Q: What does DFT (PBEsol) give for wurtzite GaN co-doped with Be (4.17% of cation sites) and Ge (4.17% of cation sites) (zero stress, single Ga44Be2Ge2N48 SQS, lowest-energy unconstrained switching path found, 48 f.u. reversed) (remark: not checked against measurements)?
A: The switching barrier E_b is 110.7 meV per formula unit.

Task: estimate the DFT (r2SCAN) result for a Pt-on-Zn substitution in zinc(II) oxide (net spin moment: 2 μB for charge +2, 1 μB for charge +1) (remark: the spin is unsure; the carrier changes its orbital on the way; from an extrapolated curve; such barriers missed their lab check, and real ones can be far lower).
Answer: hole capture barrier from Marcus theory (initial charge state +1) 0.17 eV

Task: estimate the r2SCAN with semicore states result for an O atom (bonded to 2 In and 2 Ga at 1.92 to 2.26 Å) in a-In–Ga–Zn–O with cation ratio In:Ga:Zn = 2:3:1 (pristine, quenched model 7) (remark: such values missed their lab check; a learned potential made the glass).
Answer: oxygen-17 quadrupolar coupling C_Q -1.17 MHz

Q: What does HSE06 on r2SCAN geometries give for a Ga atom (neighbours O at 1.82, 1.91 and 1.95 Å; H at 1.57 Å; nearest metal Zn at 2.97 Å; 1.57 Å from the defect) at an O vacancy with one H 2.7 Å away (charge -1; as H on metal; the missing O was bonded to 1 In, 1 Ga and 1 Zn; the metals nearest to the vacant site are Zn at 1.8 Å, In at 1.8 Å, In at 2.8 Å, In at 2.9 Å and Ga at 3.1 Å) in a-In–Ga–Zn–O with cation ratio In:Ga:Zn = 4:2:3 (remark: such values missed their lab check; a learned potential made the glass; metals trap two of the electrons, and in HSE06 such forms are almost never as stable as charge +1)?
A: The ⁷¹Ga quadrupolar coupling constant C_Q is -25.0 MHz and the asymmetry parameter η of the electric field gradient tensor is 0.80.